Q: What does r²SCAN-D4//ωB97X-D3(BJ) give for the gas-phase ion-pair formation e⁻ + SiF(NMe2)3 → SiF(NMe2)2⁻ + NMe2⁺ (rearranged) + e⁻ (remark: not checked against measurements)?
A: The 0 K thermochemical limit for the reaction is 8.80 eV.

Task: estimate the PBE0-D3(BJ)//ωB97X-D3(BJ) result for the gas-phase dissociative electron attachment e⁻ + MgCp(vinyl) → MgCp⁻ + C2H3 (remark: not checked against measurements).
Answer: 0 K thermochemical limit for the reaction 2.02 eV

Task: estimate the PBE0-D3(BJ)//ωB97X-D3(BJ) result for gas-phase e⁻ + Fe(CO)3(OC4H8) → Fe(CO)3 + [OC4H8]⁺ + 2 e⁻ (thf: tetrahydrofuran) (remark: not checked against measurements).
Answer: 0 K thermochemical limit for the reaction 10.06 eV

Task: estimate the r²SCAN-D4//ωB97X-D3(BJ) result for the gas-phase dissociative ionization e⁻ + NbPhF4 → NbF4 + Ph⁺ + 2 e⁻ (remark: not checked against measurements).
Answer: 0 K thermochemical limit for the reaction 11.04 eV

Q: What does CCSD(T)//ωB97X-D3(BJ) give for the gas-phase ion-pair formation e⁻ + SiPhCl2 → SiCl2⁻ + Ph⁺ + e⁻ (remark: not checked against measurements)?
A: The 0 K thermochemical limit for the reaction is 9.55 eV.

Q: What does r²SCAN-D4//ωB97X-D3(BJ) give for the gas-phase dissociative ionization e⁻ + NbCl5(NMe3) → NbCl4(NMe3)⁺ + Cl + 2 e⁻ (remark: not checked against measurements)?
A: The 0 K thermochemical limit for the reaction is 9.93 eV.

Task: estimate the ωB97M-V//ωB97X-D3(BJ) result for the gas-phase dissociative electron attachment e⁻ + SeCl(NHtBu) → SeCl + NHtBu⁻ (remark: not checked against measurements).
Answer: 0 K thermochemical limit for the reaction 1.77 eV

Task: estimate the B2GP-PLYP-D3(BJ)//ωB97X-D3(BJ) result for the gas-phase dissociative electron attachment e⁻ + ScH(iPr)2 → Sc(iPr)2 + H⁻ (remark: not checked against measurements).
Answer: 0 K thermochemical limit for the reaction 2.72 eV

Task: estimate the PBE0-D3(BJ)//ωB97X-D3(BJ) result for the gas-phase dissociative electron attachment e⁻ + V(vinyl)4 → V(vinyl)3 + C2H3⁻ (remark: not checked against measurements).
Answer: 0 K thermochemical limit for the reaction 1.64 eV

Q: What does CCSD(T)//ωB97X-D3(BJ) give for the process OsF5(g) + e⁻ → OsF4(g) + F⁺(g) + 2e⁻ (remark: not checked against measurements; a ground state's spin is unsure)?
A: The 0 K thermochemical limit for the reaction is 20.33 eV.

Q: What does B2GP-PLYP-D3(BJ)//ωB97X-D3(BJ) give for the gas-phase dissociative electron attachment e⁻ + W(O)Et4 → W(O)Et3 + C2H5⁻ (remark: not checked against measurements)?
A: The 0 K thermochemical limit for the reaction is 2.26 eV.

Q: What does ωB97M-V//ωB97X-D3(BJ) give for the gas-phase dissociative ionization e⁻ + TaO(OH)(OtBu)2 → TaO(OH)(OtBu) + OtBu⁺ (rearranged) + 2 e⁻ (remark: not checked against measurements)?
A: The 0 K thermochemical limit for the reaction is 11.00 eV.